Simulation summary

ordered In0.75Ga0.25Se, isolated sheet, +4% in-plane biaxial strain
functional: GLLB-SC
mean electron mass: 0.18 electron masses